Calculated properties

formula, symmetry, system, theory, remark, result
gaseous POCl3, -, name: phosphoryl chloride, PBE0-D3(BJ)//ωB97X-D3(BJ), not checked against measurements, vertical ionization energy 11.51 eV; adiabatic ionization potential 10.89 eV; AEA 1.72 eV; anion vertical electron detachment energy (VEDE) 3.56 eV
bixbyite In2O3(111) hydroxylated to 3.4 bridging OH groups per nm², -, "band of the O-H stretch of weakly hydrogen-bonded OH bonded to three In (the higher in wavenumber of 2 such; one mode per cell) at the reacting site after the step O-H* + HfCl4 → O-HfCl3* + HCl, cell area 1.8 nm²", DFT-PBEsol, the product may have lower forms, ⟨d⟩ of the stretching bonds 0.988 Å
NiAl, Pm-3m, "(110)[001] shear loading, all other σij = 0", DFT-r2SCAN, -, "bond distance r_Ni–Al (bond with the largest elongation, shear strain 17.5%) 2.743 Å"
reaction 2 [IrCl3]2(g) + 18 SiH2I2(g) → Ir4Si5(s) + 9 SiI4(g) + 4 SiHCl3(g) + 16 H2(g), -, -, r²SCAN+rVV10//rev-vdW-DF2, "this method missed its lab check, putting depositions too far uphill", reaction energy (electronic) -24.97 eV; Gibbs free energy of reaction at 200 °C and 1 bar partial pressure of each gas -28.22 eV; Gibbs free energy of reaction at 300 °C and 1 bar partial pressure of each gas -28.79 eV; Gibbs free energy of reaction at 400 °C and 1 bar partial pressure of each gas -29.40 eV
aqueous Si-O bond rupture in the Si(NH2)(OH)2-OSiH3 cluster model of Si oxynitride with HF2⁻ as the etching species, -, "3 additional explicit water molecules, 1 M etchant, associative mechanism", r²SCAN-D4/SMD//B3LYP-D4, this method missed its lab check, "free energy of the pre-reaction complex with respect to the isolated reactants at 25 °C -2.5 kJ/mol; ΔG_TS1 relative to the sum of the isolated reactants (Si–F bond making, T = 25 °C) 28.8 kJ/mol; ΔG of the first intermediate (adduct) vs. separated reactants at 25 °C -34.5 kJ/mol; Gibbs free energy of TS2 (Si–F bond formation) relative to the separated reactants at 25 °C 16.5 kJ/mol; second-intermediate free energy referenced to the free reactants (adduct, 25 °C) -28.3 kJ/mol; Gibbs free energy change from the isolated reactants to transition state 3 (silicon–oxygen bond scission) at 25 °C 21.8 kJ/mol"
hydrogenated amorphous silicon carbon nitride (SiCN:H) with 21 at.% H (model composition Si46N32C26H28), -, "one Ne atom, bottleneck ring of one model cell (6 Si, 3 C, 3 N), center-to-nearest-atom distance 0.69 Å in the undisturbed glass, minimum contact distance 2.15 Å (Ne···H)", r²SCAN on r²SCAN+rVV10 geometries, not checked against measurements; the glass is a bond-switching model; bonds of the glass change; counted from a lower form of the glass, "diffusion energy barrier ΔE_diff (top of the easiest pathway through the glass, with the lowest-energy site as zero) 1.85 eV"
gaseous trimethyl(methylcyclopentadienyl)platinum (Pt(MeCp)Me3), -, "C atom (bonded to 3 H and C), gas phase, single molecule", r²SCAN+rVV10, -, length of the C–H bond 1.09 Å; C–C bond length 1.49 Å
InGaZnO4, P2/m, "Al on Zn's site next to a vacancy of O, with its cations ordered, on the O site with 3 In + 1 Zn neighbours at a mean 2.12 Å, net spin 1 μB at charge +2 and 0 μB at charge +1, in a metastable form at charge +1", HISS + one-dimensional multiphonon theory with HSE06 coupling, "one charge is never the lowest (negative U); the pair isn't bound at some charges; near or past the s-wave limit, so it only shows fast capture; such values missed their lab check badly, and real capture can be far faster", "direct non-radiative multiphonon capture cross-section for electrons at 300 K, defect initially in charge state +2 9.3e-12 cm²"
beta-Ga2O3, C2/m, "C on O's site, charge +1, spin 1/2, on the O site with 3 Ga at a mean 1.87 Å, about Cs symmetry, nucleus: Ga with 3 O at 1.83 to 1.91 Å and 1 C at 1.97 Å, 1.97 Å from the atom with the most spin, mean of 2 alike", DFT-HSE06, this charge is never the stable one; the isotropic part lacks core polarization, gallium-69 hyperfine parameter along the principal axis of weakest coupling 11.3 MHz; middle principal value of A(⁶⁹Ga) by magnitude -18.6 MHz; ⁶⁹Ga A-tensor eigenvalue of largest magnitude -22.1 MHz
amorphous Ga-Zn oxide (Ga:Zn = 5:1), -, "O vacancy holding one H (charge 0; as H on metal; the missing O was bonded to 2 Ga and 1 Zn; nearest metals Ga at 1.6 Å, Ga at 1.8 Å, Zn at 2.2 Å, Ga at 2.9 Å and Ga at 3.1 Å)", DFT-HSE06, not checked against measurements; a learned potential made the glass; it may ionize in a larger cell, energy above the average of the two neighbouring charge states (positive values indicate a form that is never stable) 0.70 eV
"Li+V co-substituted AlN in the zinc blende structure (cation site fractions: Li 4.17%, V 4.17%)", -, "stress-free, Al44Li2V2N48 SQS supercell, one configuration", r²SCAN+rVV10, "not checked against measurements; a structure has almost no gap, so the k-mesh may be too coarse", relative energy with respect to the wurtzite phase 78.9 meV per formula unit
monoclinic ZrO2, -, "substitutional Co impurity at the Zr site (CoZr), spin state with total moment 5 μB for defect charge 0 and 4 μB for defect charge -1", DFT-r2SCAN, "the spin is unsure; the host also self-traps holes; such barriers missed their lab check, and real ones can be far lower", "Eb,p (classical, CC diagram, q = -1 before capture) 0.00 eV; nonradiative hole capture barrier in the Marcus approximation, charge state -1 before capture 0.00 eV"
amorphous HfO2 with 6.7 OH per nm², -, "reaction Hf(NMe2)4 → HfC8H24N4(H)* (in which the surface's O-H bond parts, with what it took from the surface in brackets; Hf(NMe2)4 = tetrakis(dimethylamido)hafnium) at a full inhibitor layer of methanethiol (bound by MeSH + OH* → CH3S* + H2O; 3.3 per nm²), 1.19 nm² cell", ωB97M-V//r²SCAN+rVV10, not checked against measurements; one patch of a glass that a learned potential made, "reaction energy to the adsorbed products, relative to the separated reactants -1.90 eV"
"Y+Ta co-substituted ZrO2 with the tetragonal P42/nmc structure (cation-site fractions: 3.12% Y, 3.12% Ta)", -, "stress-free, Zr30YTaO64 SQS supercell, one configuration", r²SCAN+rVV10, not checked against measurements, computed energy gap (counting any defect levels) 4.45 eV
"model SiOCH: methylated a-SiO2, 2.8 Si-CH3 nm⁻², 1.4 OH nm⁻²", -, "reaction O-H* + HBpin → O-B(pin)* + H2 (HBpin = pinacolborane), 1.45 nm² supercell", optB88-vdW//r²SCAN+rVV10, r2SCAN+rVV10 missed its lab check on barriers; one patch of a glass that a learned potential made; the slab may have a lower form, "ETS − EIS, with the adsorbed state as initial state (IS) 1.80 eV; transition-state energy relative to the separated reactants 0.84 eV"
MoF5* dissociation to MoF4* + F* on B/Mo(110) with 23.2 B atoms/nm², -, surface cell area 1.12 nm², rev-vdW-DF2, the saddle has no imaginary mode on a rigid slab, "length of the breaking Mo-F bond in the transition state 3.05 Å; Q_ads^TS (Bader, net) -1.02 e; zero-point vibrational energy correction to the forward reaction barrier -0.02 eV"